According to LAK on r2SCAN geometries, an O atom (bonded to 1 Ga and 2 Zn at 1.83 to 2.00 Å) in amorphous oxide with a metal composition of In:Ga:Zn = 4:2:3 (defect-free, quenched sample 5) (remark: such values missed their lab check; a learned potential made the glass) has an oxygen-17 quadrupolar coupling C_Q of 3.92 MHz.
According to PW6B95-D3(BJ)//ωB97X-D3(BJ), the bimolecular gas-phase abstraction step SiCl3 + TaBr5 → SiBrCl3 + TaBr4 (remark: the same calculation in ωB97M-V missed its lab check on transition metals' reaction enthalpies; strong spin-orbit coupling is left out) has a ΔrH(298 K) of -101.7 kJ/mol.
According to LAK, cubic In3Mg in Pm-3m (r2SCAN structure) has an average Fermi velocity of 15.4 ×10⁵ m/s.
At the RPBE level, a single Nb adatom on W(110) (unreacted with the surface) (remark: the same calculation in r2SCAN+rVV10 missed its lab check) shows an atomic binding energy to the surface, referenced to the atom in vacuum (positive if bound) of 5.99 eV.
According to PBEsol (partly with r2SCAN force constants) + T-matrix and Boltzmann transport, a Zn-on-Ga substitution (ZnGa) in gallium antimonide (charge -1, no free-carrier scattering, 1e20 defects/cm³) (remark: the same calculation in r2SCAN missed its lab check on dopants that give free carriers; the defect's scattering is probably a little low; the host's gap nearly or wholly closes in this functional) has a κL reduction at 300 K of 9.0 % and a thermal resistivity increment ΔW (300 K) of 3.3 m K/kW.
At the PBE0-D3(BJ)/SMD//B3LYP-D4 with 12 explicit outer waters level, the binding of C2H6O7P2²⁻ to [Co(H2O)6]³⁺ in water to give [Co(C2H6O7P2)(H2O)4]⁺ and 2 H2O (ligand, in any protonation state: 1-hydroxyethane-1,1-diphosphonate) (remark: the same calculation in ωB97M-V/SMD missed its lab check; the method's mean absolute error on like measurements is 2.2 log units) shows a log10 of the complex formation constant at 25 °C of 9.9.
According to DFT-PBEsol, Hf0.5Zr0.5O2:Ge (Pca2₁, Ge on 6.25% of cation sites) (clamped to the polar phase's (001) plane at 0% biaxial strain, in its own lowest orientation, one quasi-random Hf15Zr15Ge2O64 cell) (remark: not checked against measurements) has a computed E_gap (counting any defect levels) of 3.7 eV.
According to r2SCAN-D4/SMD//B3LYP-D4, the aqueous cleavage of the Nb-O bond of NbO(OH)2-ONbO(OH)2 (a cluster model of Nb2O5) by HCl (3 further explicit waters, etchant at 1 mol/L, its parts already together, a path on which the metal first binds the new group) (remark: this method missed its lab check; includes the metal's uptake of water; the metal may hold too few waters; forms with a further bridge, which can be much lower, were left out) has a Gibbs free energy of the reactant complex relative to the separated reactants at 25 °C of -37.6 kJ/mol, a first transition-state free energy referenced to the reactants at infinite separation (niobium–chlorine bond formation, 25 °C) of -9.7 kJ/mol, a Gibbs energy change at 25 °C from the separated reactants to the first intermediate (bond uncleaved, metal bearing a new group other than water) of -43.8 kJ/mol, a Gibbs energy ΔG at 25 °C of transition state 2 (2 hydrogen transfers) referenced to infinitely separated reactants of 0.9 kJ/mol, a Gibbs energy of the 2nd intermediate with respect to the infinitely separated reactants at 25 °C (bond retained, new group other than water coordinated to the metal) of -16.7 kJ/mol and a TS3 free energy vs. free reactants (Nb-O bond rupture, 25 °C) of 7.7 kJ/mol.